Calculations on Ni3Sc2Ge (P6_3/mmc, No. 194) with DFT-r2SCAN yield a resistivity times mean free path along worst axis of 26.6 ×10⁻¹⁶ Ω m².
With DFT-r2SCAN, we obtain for Ta2Y2GeSi (P4mm, No. 99) a resistivity times mean free path along worst axis of 61.4 ×10⁻¹⁶ Ω m² and a spin polarisation of current of 27 %.
Calculations on Nb2Ta2Hf (R-3m, No. 166) with DFT-r2SCAN yield a resistivity times mean free path along worst axis of 8.44 ×10⁻¹⁶ Ω m².
Calculations on Cu3PdRh (Cm, No. 8) with DFT-r2SCAN yield a resistivity times mean free path along worst axis of 17.3 ×10⁻¹⁶ Ω m².
With r2SCAN+rVV10, we obtain for PbTe3 (I4/mmm, No. 139) a resistivity times mean free path along worst axis of 13.6 ×10⁻¹⁶ Ω m².
With DFT-r2SCAN, we obtain for Al5Ag5SrBa (Amm2, No. 38) a resistivity times mean free path along worst axis of 29.9 ×10⁻¹⁶ Ω m².
With DFT-r2SCAN, we obtain for Al8Ni4Y (I4/mmm, No. 139) a resistivity times mean free path along worst axis of 17.4 ×10⁻¹⁶ Ω m².
Calculations on tricopper silicide (Cu3Si) (P6_3/mmc, No. 194) with DFT-r2SCAN yield a resistivity times mean free path along worst axis of 14.3 ×10⁻¹⁶ Ω m².
Calculations on AlInLa3 (Cmcm, No. 63) with DFT-r2SCAN yield a resistivity times mean free path along worst axis of 77.4 ×10⁻¹⁶ Ω m².
Calculations on Fe3Ge (Pmmn, No. 59) with DFT-r2SCAN yield a resistivity times mean free path along worst axis of 13.4 ×10⁻¹⁶ Ω m² and a spin polarisation of current of 76 %.
Calculations on Ac2IrTe (R-3m) with r2SCAN+rVV10 yield a resistivity times mean free path along worst axis of 21.9 ×10⁻¹⁶ Ω m².
With DFT-r2SCAN, we obtain for Pt3Ni (Imm2, No. 44) a resistivity times mean free path along worst axis of 10.1 ×10⁻¹⁶ Ω m² and a spin polarisation of current of 26 %.
Calculations on GaNi4Mn3 (I4/mmm, No. 139) with DFT-r2SCAN yield a resistivity times mean free path along worst axis of 14.0 ×10⁻¹⁶ Ω m² and a spin polarisation of current of 75 %.
With DFT-r2SCAN, we obtain for TaPt8Ga2 (C2/m) a resistivity times mean free path along worst axis of 20.7 ×10⁻¹⁶ Ω m².
Calculations on YAu4ZnAl2 (R-3m) with DFT-r2SCAN yield a resistivity times mean free path along worst axis of 18.2 ×10⁻¹⁶ Ω m².
Calculations on IrCoYB2 (I-4m2, No. 119) with DFT-r2SCAN yield a resistivity times mean free path along worst axis of 17.7 ×10⁻¹⁶ Ω m².
Calculations on InRhLa2 (Cmcm, No. 63) with DFT-r2SCAN yield a resistivity times mean free path along worst axis of 47.7 ×10⁻¹⁶ Ω m².
With r2SCAN+rVV10, we obtain for RhGeTe4 (Cmc2_1, No. 36) a resistivity times mean free path along worst axis of 108 ×10⁻¹⁶ Ω m².
Calculations on ZrNb2Co (P21/m) with DFT-r2SCAN yield a resistivity times mean free path along worst axis of 21.8 ×10⁻¹⁶ Ω m².
With DFT-r2SCAN, we obtain for CuRhNiTi (Pmmm, No. 47) a resistivity times mean free path along worst axis of 37.1 ×10⁻¹⁶ Ω m².
Calculations on Sn6Pt5Mg4 (R3m, No. 160) with DFT-r2SCAN yield a resistivity times mean free path along worst axis of 18.2 ×10⁻¹⁶ Ω m².
With DFT-r2SCAN, we obtain for Al3Ga8In3 (Immm, No. 71) a resistivity times mean free path along worst axis of 13.7 ×10⁻¹⁶ Ω m².
Calculations on ScIn (P4/mmm) with DFT-r2SCAN yield a resistivity times mean free path along worst axis of 19.6 ×10⁻¹⁶ Ω m².
Calculations on CdRh2Ti (P4/mmm, No. 123) with DFT-r2SCAN yield a resistivity times mean free path along worst axis of 115 ×10⁻¹⁶ Ω m².
Calculations on Sr2NiSn6 (Amm2) with DFT-r2SCAN yield a resistivity times mean free path along worst axis of 118 ×10⁻¹⁶ Ω m².
Calculations on Au4CuMg2Ca (R-3m, No. 166) with DFT-r2SCAN yield a resistivity times mean free path along worst axis of 28.1 ×10⁻¹⁶ Ω m².
With DFT-r2SCAN, we obtain for AlTi2C (R-3m, No. 166) a resistivity times mean free path along worst axis of 64.9 ×10⁻¹⁶ Ω m².
Calculations on Co8Ge (I4/mmm, No. 139) with DFT-r2SCAN yield a resistivity times mean free path along worst axis of 14.7 ×10⁻¹⁶ Ω m² and a spin polarisation of current of 69 %.
Calculations on Fe2Co (C2/m) with DFT-r2SCAN yield a resistivity times mean free path along worst axis of 11.3 ×10⁻¹⁶ Ω m² and a spin polarisation of current of 73 %.
Calculations on Rh4WLi3 (I4/mmm, No. 139) with DFT-r2SCAN yield a resistivity times mean free path along worst axis of 16.4 ×10⁻¹⁶ Ω m².
With r2SCAN+rVV10, we obtain for 1T-tantalum carbosulfide (P-3m1, No. 164) a resistivity times mean free path along worst axis of 238 ×10⁻¹⁶ Ω m².
With r2SCAN+U, we obtain for PtCoAsO6 (P-31c, No. 163) a resistivity times mean free path along worst axis of 40.9 ×10⁻¹⁶ Ω m² and a spin polarisation of current of -100 %.